Task: estimate the r²SCAN result for Tl2RuF6 [C2/m].
Answer: energy above hull (E_hull) 0.0 meV/atom, cohesive energy (E_coh) 3.82 eV/atom, mass density 7.07 g/cm3 and DFT+SOC formation energy -2.024 eV/atom

Q: What does r2SCAN+U give for RbSrPuBr6 [P-31c]?
A: The energy above hull (E_hull) is 19 meV/atom and the mass density is 3.95 g/cm3.